[HSE06] melt-quenched amorphous Ta28.57O71.43 (at.%), Fe_Ta (remark: this method missed its lab check; a learned potential made the glass): 1σ site-to-site variation in the vertical trap level above EV, charge state change 0 to -1 = 0.75 eV, 1σ site-to-site variation in the vertical trap level above EV, charge state change -1 to -2 = 0.44 eV, 1σ site-to-site variation in the vertical trap level above EV, charge state change -2 to -1 = 0.20 eV, 1σ site-to-site variation in the vertical trap level above EV, charge state change -3 to -2 = 0.46 eV
[HSE06] amorphous GeO2, interstitial Cl (remark: this method missed its lab check; a learned potential made the glass): 1σ site-to-site variation in the vertical trap level above EV, charge state change 0 to -1 = 0.19 eV
[HSE06] melt-quenched amorphous La18.18Si18.18O63.64 (at.%), N_O (remark: this method missed its lab check; a learned potential made the glass; only 2 of 6 sites gave a value): 1σ site-to-site variation in the vertical trap level above EV, charge state change +1 to 0 = 0.48 eV
[HSE06] melt-quenched amorphous Hf16.67Si16.67O66.67 (at.%), Te_Hf (remark: this method missed its lab check; a learned potential made the glass): 1σ site-to-site variation in the vertical trap level above EV, charge state change +2 to +1 = 0.53 eV, 1σ site-to-site variation in the vertical trap level above EV, charge state change +1 to 0 = 0.34 eV, 1σ site-to-site variation in the vertical trap level above EV, charge state change -1 to 0 = 0.77 eV